ωB97X-D3(BJ) run on gaseous Mn(CF3)(CO)4⁻, doublet, anion of: tetracarbonyl(trifluoromethyl)manganese finished: lowest spin population on any one carbonyl ligand from Hirshfeld analysis = 0.00, maximum net Hirshfeld spin population (α − β) on one metal-bound CO = 0.14